First-principles data

Within GFN1-xTB (tight binding), rhombohedral WS2 (-2.4% [1-100] uniaxial strain, lateral dimensions fixed) (remark: doubtful: it relaxed to a cell whose proportions differ from the given one's by over 8%) is found to have a computed band gap of 1.79 eV. Experiment gives unstrained WS2 (3R, R3m) an optical gap of 2.07 eV. InTeS (Cmcm, #63) (at a pressure of 4.5 GPa) was studied in HISS (remark: without LO-TO splitting), where its top zone-centre optical mode equals 276 1/cm. IrRhCdIn (F-43m) was studied in rSCAN, where its enthalpy of formation equals -0.20 eV/atom. Within r2SCAN, CsAgBr2 (P4/nmm) is found to have a low-frequency dielectric constant of 8.0. Within rVV10, CdNSe3 (R-3, #148) is found to have a lowest q = 0 optical phonon frequency ν_opt (minus sign if imaginary) of 46.44 1/cm. Within HSE06, La2Zn3Al (Cm, #8) (using the Y2Zn3Al cell parameters) is found to have a computed band gap of 0.00 eV. Sc3LiAl2 (P4/mmm, #123) was studied in HSE06, where its enthalpy of formation equals -0.31 eV/atom. Rb4HgSb2 (R-3m, #166) was studied in AK13, where its computed band gap equals 2.74 eV.